First-principles data

PW6B95-D3(BJ)//ωB97X-D3(BJ) predicts that the reactant complex of the gas-phase abstraction Ni(EtCp)2 + CH3 → Ni(cyclo[C(CH2CH2)CHCHCHCH])(EtCp) + CH4 (doublet) (remark: not checked against measurements) has an enthalpy relative to the separated reactants at 298 K of -31.5 kJ mol⁻¹.